DFT (LDA) gives BiSbTe₃ (R3m, no. 160) a volume per atom of 32.2 Å³ per atom.
GFN1-xTB (tight binding) gives WMoSe₄ (P3m1, no. 156) a volume per atom of 18.6 Å³ per atom.